{"compound": "C16H12CdN2O8", "space_group": "P2/c", "method": "r2SCAN+rVV10 shifted to the HSE06 gap", "589 nm refractive index for polarization 11° off the c-axis": 1.54, "real part of the refractive index at 589 nm with the electric field 26° off the a axis": 1.80, "index of refraction for b-polarized light (589 nm)": 1.84}
{"compound": "TiMn3Ir2Al2", "space_group": "P-4m2", "method": "DFT (r2SCAN)", "V/N [Å^3/atom]": 14}
{"compound": "BaAuScTe3", "space_group": "P21/m", "method": "r2SCAN+rVV10", "bulk modulus B0 [GPa]": 38}
{"compound": "ZrFeAl", "space_group": "Imma", "method": "DFT (r2SCAN)", "V/N [Å^3/atom]": 16}
{"compound": "CsLi2TlBr6", "space_group": "P1", "method": "hybrid DFT (HSE06)", "calculated electronic band gap [eV]": 2.5}
{"compound": "Ti8MnCu3", "space_group": "P4/mmm", "method": "DFT (r2SCAN)", "μ_0M_s [T]": 0.19, "spin polarization ratio at the Fermi level [%]": -27}
{"compound": "AgZn2F6", "space_group": "C2/m", "method": "DFT (r2SCAN)", "remark": "elastically unstable", "elastic tensor component C46 [GPa]": 20.9}
{"compound": "K2AgSn3S8", "space_group": "R3m", "method": "r2SCAN+rVV10", "minimum Sn–S interatomic distance [Å]": 2.55, "minimum Ag–S interatomic distance [Å]": 2.61, "minimum K–S interatomic distance [Å]": 2.97}
{"compound": "Li2Cd2O3", "space_group": "C2/m", "method": "DFT (r2SCAN)", "n(Cd 4d) per atom summed over filled states": 9.9, "occupied Cd 4d band center relative to the valence band maximum [eV]": -7.14, "n(O 2p) per atom summed over filled states": 5.3, "occupied O 2p band center relative to the valence band maximum [eV]": -2.10}
{"compound": "Ag2O(SO4)", "space_group": "C2/m", "method": "DFT (r2SCAN)", "density ρ [g/cm^3]": 4.64}
{"compound": "Cu2Zn6Al", "space_group": "C2/m", "method": "DFT (r2SCAN)", "mean net atomic charge of Cu from Bader analysis [e]": -0.65, "mean net atomic charge of Zn from Bader analysis [e]": 0.02, "mean net atomic charge of Al from Bader analysis [e]": 1.16}
{"compound": "SrCu3P2", "space_group": "C2/m", "method": "DFT (r2SCAN)", "reflectance at 450 nm [%]": 44, "reflectance at 550 nm [%]": 44, "reflectance at 633 nm [%]": 40, "reflectance at 650 nm [%]": 40}
{"compound": "C17H10BrNO4", "space_group": "P21", "method": "r2SCAN+rVV10", "average electron effective mass [m_0]": 19.00}
{"compound": "Ag2GaAsSe4", "space_group": "I-4", "method": "r2SCAN+rVV10 shifted to the HSE06 gap", "calculated optical absorption onset relative to Eg [eV]": 0.32, "photon energy hν at the 10 per micron onset of direct absorption [eV]": 1.87, "589 nm absorption coefficient due to k-conserving transitions [per μm]": 29, "η_max of an ideal 0.5 μm thick solar cell (direct transitions only) [%]": 22.0}
{"compound": "ScNi4P2", "space_group": "P42/mnm", "method": "DFT (r2SCAN)", "elastic shear modulus [GPa]": 80.7, "elastic modulus [GPa]": 213, "transverse contraction ratio": 0.32, "density ρ [g/cm^3]": 6.75, "bulk modulus of elasticity [GPa]": 193, "A^U": 0.20}
{"compound": "BaB2S4", "space_group": "R-3c", "method": "r2SCAN+rVV10 shifted to the HSE06 gap", "ordinary refractive index at 589 nm": 2.32, "refractive index n in the crystallographic c direction at λ = 589 nm": 1.90}